DFT results

* hexagonal SrSc5Al3 in P63/mcm, no. 193: r²SCAN (remark: metallic, and in good metals electrons carry most of the heat) Pugh ratio (K/G) 1.38, longitudinal wave speed cL 6.10 km s⁻¹, shear wave velocity 3.71 km s⁻¹, average sound speed v_avg 4.10 km s⁻¹, Debye temperature (ΘD) 428 K, lower limit of lattice thermal conductivity 0.93 W/mK
* monoclinic Rh2InAs in P21/c, no. 14: r²SCAN ρλ figure of merit along the worst transport axis 39.1 ×10⁻¹⁶ Ω m²
* BaLaCl5 in C2/c: HSE calculated direct gap Eg^dir 5.63 eV, calculated electronic band gap Eg with SOC included 5.43 eV
* tetragonal Ni2PtZn4 in I4/mmm, no. 139: r²SCAN Re(ε) at 633 nm -12, imaginary part of the dielectric function at 633 nm 14
* rhombohedral In2Ta2NbS6 in R32, no. 155: r²SCAN absorptive part of the interband relative permittivity at 0.5 eV 2.4, absorptive part of the interband relative permittivity at 0.75 eV 1.9, absorptive part of the interband relative permittivity at 1 eV 0.86, absorptive part of the interband relative permittivity at 1.25 eV 2.0, absorptive part of the interband relative permittivity at 1.5 eV 4.5, absorptive part of the interband relative permittivity at 2 eV 9.8
* monoclinic Y6Sn2SbTe3 in C2/m, no. 12: r²SCAN+rVV10 Y 4d projected DOS at the Fermi level (states/eV per Y atom) 0.32, Sn 5s projected DOS at the Fermi level (states/eV per Sn atom) 0.001, Sn 5p projected DOS at the Fermi level (states/eV per Sn atom) 0.099, Sb 5s projected DOS at the Fermi level (states/eV per Sb atom) 0.001, Sb 5p projected DOS at the Fermi level (states/eV per Sb atom) 0.055, Te 5s projected DOS at the Fermi level (states/eV per Te atom) 0.002
* orthorhombic Sc4ZrIn in Pmmm, no. 47: r²SCAN bare conduction-electron plasma energy Ep 2.71 eV, minimum unscreened plasma energy over polarizations 2.05 eV, lowest bulk plasmon energy 13.60 eV, −ε1/ε2 at 633 nm 0.20, solar absorptance of an opaque sample 42 %, T_vis of a 10 nm film 28 %
* CuSn2 in Pnma: r²SCAN ρλ figure of merit along the worst transport axis 14.0 ×10⁻¹⁶ Ω m²
* Ta2Ni7 in C2/m: r²SCAN DOS at EF with SOC 0.61 per eV per atom, atomisation energy per atom including spin-orbit effects 5.51 eV atom⁻¹
* monoclinic Nb5W2Mo5 in C2/m, no. 12: r²SCAN Nb 4d projected DOS at the Fermi level (states/eV per Nb atom) 0.46, W 5d projected DOS at the Fermi level (states/eV per W atom) 0.36, Mo 4d projected DOS at the Fermi level (states/eV per Mo atom) 0.38
* triclinic C10H12F6FeN4O6S2 in P-1, no. 2: r²SCAN+rVV10 shifted to the HSE06 gap refractive index n (λ → ∞) 1.52, high-frequency dielectric constant 2.32, index of refraction n for 589 nm light 1.53, birefringence Δn at long wavelengths 0.094, 589 nm birefringence 0.100, Abbe number (νd) 65
* orthorhombic Rh3Ga in Pmmn, no. 59: r²SCAN NN Rh–Ga separation 2.66 Å, distance between nearest rhodium atoms 2.66 Å